When the reaction Hf-N-H* + TaCl5 → Hf-N-TaCl4* + HCl (next cycle's ligand exchange; following N-H* + HfCl4 → N-HfCl3* + HCl and then N-HfCl3* + NH3 → N-HfCl2(NH2)* + HCl and then N-HfCl2(NH2)* + NH3 → N-HfCl(NH2)2* + HCl and then N-HfCl(NH2)2* + NH3 → N-Hf(NH2)3* + HCl; the grafted Hf is bonded to one N and two NH2 of the surface) on β-Si3N4(0001) with mixed NH2 (6.0 per nm²) and NH (6.0 per nm²) termination (1.50 nm² supercell) is calculated with HSE06-D3(BJ)//r²SCAN+rVV10 (remark: r2SCAN+rVV10 missed its lab check on barriers; a higher saddle may lie on the way; other bonds change too), the activation energy with respect to the adsorbed reactant is 0.70 eV and the maximum uphill energy along the full pathway through desorption, from any state to any later one is 1.76 eV.

When the reaction Si2H6(g) → SiH3* + SiH3* (dissociative adsorption) at the two atoms of one dimer (bare Si and bare Si) on otherwise H-covered Si(001)-2×1, with one C atom just under the site (2.36 nm² cell) is calculated with HSE06-D3(BJ)//r²SCAN+rVV10 (remark: r2SCAN+rVV10 missed its lab check on barriers; a lower path may exist), the activation energy with respect to the adsorbed reactant is 0.57 eV, the transition-state energy relative to the separated reactants is -0.13 eV, the barrier for the reverse reaction is 2.79 eV and the overall barrier height, largest energy difference between any state and a later, higher one is 0.57 eV.

When the reaction GeH2(g) + H* → GeH3* (insertion in a surface bond) at a surface Ge atom next to Ge on hydrogen-passivated silicon (001) surface with 2×1 periodicity (2.36 nm² supercell) is calculated with HSE06-D3(BJ)//r²SCAN+rVV10 (remark: not checked against measurements), the activation energy with respect to the adsorbed reactant is 0.19 eV, the transition-state energy relative to the separated reactants is -0.95 eV, the reverse reaction barrier measured from an intermediate is 1.49 eV and the overall barrier height, largest energy difference between any state and a later, higher one is 0.19 eV.

When the etch step *AsH + HF(g) → F (on 2 Ga) + *AsH-H (HF splitting its H-F bond) on GaAs(100)-(2×2), ending in As dimers with one H each (1.28 nm² supercell) is calculated with ωB97M-V//r²SCAN+rVV10 (remark: not checked against measurements), the reaction barrier with respect to the adsorbed reactant is 1.01 eV, the transition-state energy relative to the separated reactants is 0.72 eV and the reverse activation barrier, E_a,rev is 0.95 eV.

When the etch step (*Si)3Si(OH) + HF(g) → (*Si)3SiF + H2O(g) (HF replacing OH) on Si(111), with one OH on each top Si atom (1.15 nm² supercell) is calculated with RPBE//r²SCAN+rVV10 (remark: r2SCAN+rVV10 missed its lab check on barriers), the reaction barrier with respect to the adsorbed reactant is 0.98 eV, the transition-state energy relative to the separated reactants is 0.58 eV and the reverse barrier from the adsorbed products is 0.72 eV.

When the reaction Si(nPr)(OMe)3 → Si(nPr)(OMe)2* + OMe* (Si(nPr)(OMe)3 = trimethoxy(propyl)silane) on amorphous Ta2O5 film surface with an areal OH density of 4.7/nm² (surface cell area 1.27 nm²) is calculated with optB88-vdW//r²SCAN+rVV10 (remark: r2SCAN+rVV10 missed its lab check on barriers; one patch of a glass that a learned potential made; the slab has a lower form), the energy barrier with respect to the adsorbed state is 0.83 eV and the transition-state energy relative to the separated reactants is -0.88 eV.

We ran HSE06-D3(BJ)//r²SCAN+rVV10 with a CCSD(T) cluster correction on the etch step (*Ge)2(*GeH)GeH + HF(g) + NH3(g) → (*Ge)2(*GeH)GeF + H2(g) + NH3(g) (HF replacing H, with NH3 as the proton's relay) on (2×1)-reconstructed Ge(100) surface with each dimer atom capped by a single H (cell area 1.28 nm²) (remark: r2SCAN+rVV10 missed its lab check on barriers) and found that its reaction barrier measured from the adsorbed initial state is 1.58 eV, its transition-state energy relative to the separated reactants is 0.78 eV and its reverse barrier from the adsorbed products is 1.46 eV.

We ran rev-vdW-DF2//r²SCAN+rVV10 on the reaction O-H* + HfCp2Cl2 → O-Hf(C5H5)2Cl* + HCl (HfCp2Cl2 = dichlorobis(cyclopentadienyl)hafnium) on a-MoO3 surface (4.1 OH nm⁻²) representing the native oxide of molybdenum (surface cell area 1.46 nm²) (remark: r2SCAN+rVV10 missed its lab check on barriers; from a constrained structure, not a true saddle; one patch of a glass that a learned potential made) and found that its energy barrier with respect to the adsorbed state is -0.07 eV and its transition-state energy relative to the separated reactants is -0.93 eV.